{"formula": "Mo3Ge2Si4", "sg": "Immm", "case": "(021)-oriented surface", "xc": "r2SCAN", "work function Φ [eV]": 4.8}
{"formula": "Mg-Pt-Sn compound MgPt2Sn3", "sg": "Pn-3m", "case": "(211)-oriented surface", "xc": "r2SCAN", "work function Φ [eV]": 4.3}
{"formula": "Au2Ti2Ta2N3", "sg": "R-3m", "case": "(0001) surface", "xc": "r2SCAN", "work function Φ [eV]": 4.3}
{"formula": "Y2Ni4Ga3", "sg": "Cmce", "case": "(130) surface, no spin", "xc": "r2SCAN", "work function Φ [eV]": 3.8}
{"formula": "Nb-Pt-Al compound NbPtAl", "sg": "Cmcm", "case": "(110)-oriented surface", "xc": "r2SCAN", "work function Φ [eV]": 4.5}
{"formula": "ordered RhIn0.5Al0.5", "sg": "Fm-3m", "case": "(210)-oriented surface", "xc": "r2SCAN+rVV10", "work function Φ [eV]": 4.5}
{"formula": "Pt-Zn compound Pt8Zn", "sg": "I4/mmm", "case": "(100)-oriented surface", "xc": "r2SCAN", "work function Φ [eV]": 5.2}
{"formula": "ScGe2", "sg": "Cmcm", "case": "(151) surface", "xc": "r2SCAN", "work function Φ [eV]": 3.6}
{"formula": "Ta-Ni-Be compound TaNi4Be", "sg": "P4/nmm", "case": "(113)-oriented surface, ISPIN = 1", "xc": "r2SCAN", "work function Φ [eV]": 5.0}
{"formula": "Nd-Ni-Bi compound Nd5NiBi2", "sg": "Pbam", "case": "(100)-oriented surface", "xc": "r2SCAN", "work function Φ [eV]": 2.9}
{"formula": "molybdenum zinc nitride (Mo2ZnN)", "sg": "P6_3/mmc", "case": "(10-10)-oriented surface", "xc": "PBEsol", "work function Φ [eV]": 4.5}
{"formula": "LaCo2Si2", "sg": "P21/c", "case": "(100) surface, no spin", "xc": "r2SCAN", "work function Φ [eV]": 4.5}